Computed values

With transition-state theory on ωB97M-V//r2SCAN+rVV10, we obtain for the reaction F* + Hf(MeCp)2Me(OMe) → OMe* + Hf(MeCp)2MeF (Hf(MeCp)2Me(OMe) = methoxo(methyl)bis(methylcyclopentadienyl)hafnium) on a-HfO$_{2}$ surface covered with fluorine at 6.7 atoms/nm² (1.19 nm² cell, gas at 10 Pa) (remark: r2SCAN+rVV10 missed its lab check on sticking probabilities; one patch of a glass that a learned potential made; the saddle may be that of another motion; the slab has a lower form) an Arrhenius activation energy of the reaction from the adsorbed state at 250 °C of 0.96 eV, a decadic logarithm of the rate coefficient in s⁻¹ for reaction out of the adsorbed state at 250 °C of 3.0, a log10 k$_{r}$ (reverse reaction, k$_{r}$ in s⁻¹) at 250 °C of 7.9 and a decadic logarithm of the reaction probability per incident molecule at 250 °C of 0.0.